Calculated properties

Al2BPAs2 (P3m1) (at 3 GPa) was studied in DFT-HSE06, where its computed smallest direct gap equals 1.219 eV.
Within PET-OMat-S (machine-learned potential), NaLi2P (Fm-3m) is found to have a shear modulus (Hill average) of 26.66 GPa, a Young's modulus (Hill average) of 65.26 GPa, a Poisson's ratio (Hill average) of 0.224, a longitudinal speed of sound in a polycrystal of 6.362 km/s, a transverse speed of sound in a polycrystal of 3.795 km/s and an elastic Debye temperature of 504.7 K.
Within AM05, NiGaP (F-43m) is found to have a bulk modulus of 139 GPa.
Within PET-MAD-S 1.6 (machine-learned potential), orthorhombic CuSn4 (No. 68) (remark: doubtful) is found to have an elastic Debye temperature of 181.6 K.